According to r²SCAN+D3(BJ), Sb substituting for S in ZrSSe (space group P63mc) (1 in 8) has a cell length a of 3.692 Å, a c of 12.38 Å, an average distance from the dopant site to its 3 nearest neighbors of 2.856 Å and a volume change per atom of 1.222 %.

At the DFT (PBE) level, a sheet of GeCr2SiSe6 shows an electron affinity of 4.7 eV.